First-principles data

crystal	symmetry	theory	result
Rb2CdZn3F12	R-3m	r²SCAN	nearest neighbours (Zn–F) 1.93 Å; nearest neighbours (Cd–F) 2.21 Å; nearest neighbours (Rb–F) 2.99 Å
MnFe2PtN	P4/mmm	r²SCAN	nearest neighbours (Fe–N) 1.92 Å; nearest neighbours (Mn–N) 2.00 Å; nearest neighbours (Mn–Pt) 2.72 Å
AgAuSe	P21	r2SCAN+rVV10	nearest neighbours (Au–Se) 2.48 Å; nearest neighbours (Ag–Se) 2.62 Å
MgPtAuZn	F-43m	r²SCAN	nearest neighbours (Mg–Au) 2.72 Å; nearest neighbours (Mg–Pt) 2.72 Å; nearest neighbours (Pt–Zn) 2.72 Å
Na2Sr3CeO6	C2/m	r²SCAN	nearest neighbours (Ce–O) 2.29 Å; nearest neighbours (Sr–O) 2.46 Å; nearest neighbours (Na–O) 2.55 Å
Cu2Mn(PO4)2	P1	r2SCAN+U	nearest neighbours (P–O) 1.51 Å; nearest neighbours (Cu–O) 1.91 Å; nearest neighbours (Mn–O) 2.08 Å
LaNi4Ga8	I4/mmm	r²SCAN	nearest neighbours (Ni–Ga) 2.52 Å; nearest neighbours (La–Ga) 2.99 Å
NbV2S	Cmcm	r²SCAN	nearest neighbours (V–S) 2.32 Å; nearest neighbours (Nb–S) 2.58 Å
C6H4BrN3O4	P21/c	r2SCAN+rVV10	nearest neighbours (H–N) 1.01 Å; nearest neighbours (C–H) 1.08 Å; nearest neighbours (O–N) 1.22 Å; nearest neighbours (C–N) 1.33 Å; nearest neighbours (C–C) 1.37 Å; nearest neighbours (C–Br) 1.89 Å
Tl3AcU2Te6	C2/m	r2SCAN+rVV10	nearest neighbours (U–Te) 3.17 Å; nearest neighbours (Ac–Te) 3.30 Å; nearest neighbours (Tl–Te) 3.40 Å
Cu2O	Cmcm	r²SCAN	nearest neighbours (Cu–O) 1.85 Å
SrCe2Se2F4	I4/mmm	r²SCAN	nearest neighbours (Sr–F) 2.49 Å; nearest neighbours (Ce–F) 2.60 Å; nearest neighbours (Ce–Se) 3.04 Å